First-principles data

Within r2SCAN+rVV10, Zn_3 on α-Al2O3(0001) with 15.3 μ-OH per nm² (hydroxylated surface) (lowest-energy 2D structure, lying flat) (remark: the flat form isn't level) is found to have a shortest Zn-Zn distance within the cluster of 2.61 Å, a shortest distance to a surface O atom of 2.21 Å, a net Bader charge on the cluster of 0.05 e, a net Hirshfeld spin moment on the cluster of 0.0 μB and an adhesion energy against the free cluster frozen in this shape (positive if bound) of 0.83 eV.
a 2-atom zinc cluster adsorbed on the α-cristobalite SiO2(101) surface bearing 2.4 trimethylsiloxy and 2.4 OH groups per nm² (lowest-energy non-flat-lying structure) was studied in r2SCAN+rVV10 (remark: may include a change of the surface itself; an atom lies within the surface), where its shortest Zn-Zn distance within the cluster equals 2.79 Å, its shortest distance to a surface H atom equals 2.47 Å, its net Bader charge on the cluster equals 0.12 e, its net Hirshfeld spin moment on the cluster equals 0.0 μB and its adhesion energy against the free cluster frozen in this shape (positive if bound) equals 0.40 eV.